Fe<sub>3</sub>V<sub>2</sub>Ge<sub>2</sub> in R3m
functional: r²SCAN
nearest-neighbour V–Fe distance: 2.35 Å
nearest-neighbour Fe–Ge distance: 2.36 Å

MgAg<sub>2</sub>GeO<sub>4</sub> in I-4
functional: r²SCAN
nearest-neighbour Ge–O distance: 1.76 Å
nearest-neighbour Mg–O distance: 1.95 Å
nearest-neighbour Ag–O distance: 2.37 Å

ordered Ga<sub>0.5</sub>Al<sub>0.5</sub>Sb<sub>0.5</sub>As<sub>0.5</sub> in R3m
functional: r2SCAN+rVV10
nearest-neighbour Al–As distance: 2.45 Å
nearest-neighbour Ga–As distance: 2.53 Å
nearest-neighbour Al–Sb distance: 2.60 Å

TiSc<sub>4</sub>N<sub>4</sub> in I4/m
functional: r²SCAN
nearest-neighbour Sc–N distance: 2.13 Å
nearest-neighbour Ti–N distance: 2.14 Å

magnesium selenide (MgSe) in R3m
functional: r2SCAN+rVV10
nearest-neighbour Mg–Se distance: 2.56 Å

Nb<sub>5</sub>SrO<sub>8</sub> in P4/m
functional: r²SCAN
nearest-neighbour Nb–O distance: 2.06 Å
nearest-neighbour Sr–O distance: 2.84 Å

ordered PbZr<sub>0.5</sub>Ti<sub>0.5</sub>O<sub>3</sub> in Cm
functional: r²SCAN
nearest-neighbour Ti–O distance: 1.83 Å
nearest-neighbour Zr–O distance: 2.01 Å
nearest-neighbour Pb–O distance: 2.38 Å

Pt<sub>2</sub>Nd<sub>2</sub>O<sub>7</sub> in Fd-3m
functional: r²SCAN
nearest-neighbour Pt–O distance: 2.04 Å
nearest-neighbour Nd–O distance: 2.26 Å

Cs<sub>2</sub>Ba<sub>2</sub>C<sub>3</sub>O<sub>9</sub> in I2<sub>1</sub>3
functional: r²SCAN
nearest-neighbour C–O distance: 1.29 Å
nearest-neighbour Ba–O distance: 2.74 Å
nearest-neighbour Cs–O distance: 3.08 Å

VMn<sub>2</sub>F<sub>6</sub> in P4<sub>2</sub>/mnm
functional: r2SCAN+U
nearest-neighbour V–F distance: 2.08 Å
nearest-neighbour Mn–F distance: 2.11 Å

Sr<sub>3</sub>PBr<sub>3</sub> in I4<sub>1</sub>32
functional: r2SCAN+rVV10
nearest-neighbour Sr–P distance: 3.00 Å
nearest-neighbour Sr–Br distance: 3.11 Å

Ge<sub>2</sub>Te<sub>2</sub>Se in Cmc2<sub>1</sub>
functional: r2SCAN+rVV10
nearest-neighbour Ge–Se distance: 2.51 Å
nearest-neighbour Ge–Te distance: 2.79 Å

Ta<sub>6</sub>Ba<sub>3</sub>Si<sub>4</sub>O<sub>26</sub> in P-62m
functional: r²SCAN
nearest-neighbour Si–O distance: 1.60 Å
nearest-neighbour Ta–O distance: 1.93 Å
nearest-neighbour Ba–O distance: 2.86 Å

rubidium diuranate (Rb<sub>2</sub>U<sub>2</sub>O<sub>7</sub>) in P2<sub>1</sub>/c
functional: r²SCAN
nearest-neighbour U–O distance: 1.86 Å
nearest-neighbour Rb–O distance: 2.79 Å

Zr3S in Cmcm
functional: r²SCAN
nearest-neighbour Zr–S distance: 2.67 Å

Br-sodalite Al<sub>3</sub>Na<sub>4</sub>Si<sub>3</sub>O<sub>12</sub>Br
functional: r²SCAN
nearest-neighbour Si–O distance: 1.62 Å
nearest-neighbour Al–O distance: 1.74 Å
nearest-neighbour Na–O distance: 2.33 Å
nearest-neighbour Na–Br distance: 2.87 Å

ThP in Fm-3m
functional: r²SCAN
nearest-neighbour Th–P distance: 2.93 Å

Cr<sub>2</sub>NiSe<sub>4</sub> in C2/m
functional: r²SCAN
nearest-neighbour Cr–Se distance: 2.49 Å
nearest-neighbour Ni–Se distance: 2.50 Å

LuB2C in Pbam
functional: r²SCAN
nearest-neighbour B–C distance: 1.59 Å
nearest-neighbour Lu–C distance: 2.51 Å

CsSb(PO4)2 in P-3
functional: r²SCAN
nearest-neighbour P–O distance: 1.48 Å
nearest-neighbour Sb–O distance: 1.96 Å
nearest-neighbour Cs–O distance: 3.14 Å

CrSeS in P6<sub>3</sub>mc
functional: r2SCAN+rVV10
nearest-neighbour Cr–S distance: 2.32 Å
nearest-neighbour Cr–Se distance: 2.46 Å

Y<sub>3</sub>KF<sub>10</sub> in Fm-3m
functional: r²SCAN
nearest-neighbour Y–F distance: 2.20 Å
nearest-neighbour K–F distance: 2.76 Å

SnAg<sub>2</sub>F<sub>6</sub> in P4<sub>2</sub>/mnm
functional: r²SCAN
nearest-neighbour Sn–F distance: 1.97 Å
nearest-neighbour Ag–F distance: 2.40 Å

ordered In<sub>0.5</sub>Ga<sub>0.5</sub>PS<sub>4</sub> in P222
functional: r2SCAN+rVV10
nearest-neighbour P–S distance: 2.06 Å
nearest-neighbour Ga–S distance: 2.28 Å
nearest-neighbour In–S distance: 2.46 Å

CoBa<sub>2</sub>O<sub>4</sub> in P2<sub>1</sub>/c
functional: r2SCAN+U
nearest-neighbour Co–O distance: 1.77 Å
nearest-neighbour Ba–O distance: 2.60 Å

CuAlGeSe4 in I-4
functional: r²SCAN
nearest-neighbour Ge–Se distance: 2.39 Å
nearest-neighbour Al–Se distance: 2.41 Å
nearest-neighbour Cu–Se distance: 2.43 Å

Sr2TaO3N in Immm
functional: r²SCAN
nearest-neighbour Ta–O distance: 2.00 Å
nearest-neighbour Ta–N distance: 2.03 Å
nearest-neighbour Sr–O distance: 2.46 Å

AlCdCl<sub>4</sub> in P-1
functional: r2SCAN+rVV10
nearest-neighbour Al–Cl distance: 2.11 Å
Cd–Cd nearest-neighbor distance: 2.60 Å

MoInF<sub>6</sub> in R-3
functional: r2SCAN+U
nearest-neighbour Mo–F distance: 2.07 Å
nearest-neighbour In–F distance: 2.08 Å

MgCuP<sub>2</sub>O<sub>7</sub> in P-1
functional: r²SCAN
nearest-neighbour P–O distance: 1.50 Å
nearest-neighbour Cu–O distance: 1.94 Å
nearest-neighbour Mg–O distance: 2.02 Å

Ga<sub>4</sub>CdAs<sub>4</sub>Se in R3m
functional: r²SCAN
nearest-neighbour Ga–Se distance: 2.43 Å
nearest-neighbour Ga–As distance: 2.46 Å
nearest-neighbour Cd–As distance: 2.59 Å

diindium trisulfide (In<sub>2</sub>S<sub>3</sub>) in Cmc2<sub>1</sub>
functional: r2SCAN+rVV10
nearest-neighbour In–S distance: 2.41 Å